{"compound": "amorphous-phase InGaZnO₄", "system": "O atom (bonded to 2 In and 1 Ga; to 2 In, 1 Ga and 1 Zn without the defect; 3.46 Å from the defect) at interstitial H (charge -1; as a hydroxyl; nearest metals Zn at 2.3 Å, Ga at 2.3 Å, In at 2.6 Å, Ga at 2.7 Å and Ga at 3.2 Å)", "method": "LAK on r²SCAN geometries", "remark": "such values missed their lab check; a learned potential made the glass; it may ionize in a larger cell; metals trap two of the electrons, and in HSE06 such forms are almost never as stable as charge +1; includes a lasting rearrangement of the glass", "NQCC C_Q for ¹⁷O [MHz]": 4.26}